When an O vacancy with added H near the interface of SiO2 on Si0.75Ge0.25(001) strained to Si (0.3 Å into the Si0.75Ge0.25 from interface 1) is calculated with hybrid DFT (HSE06) (remark: one site in one model), the net spin moment (charge state 0) is 1 μB, the length of the H atom's shortest bond, to Si (charge state 0) is 1.488 Å, the intrinsic atomic orbital (IAO) charge of the H atom (charge state 0) is -0.11 e and the largest Hirshfeld spin of one atom, on Si (charge state 0) is 0.48 μB.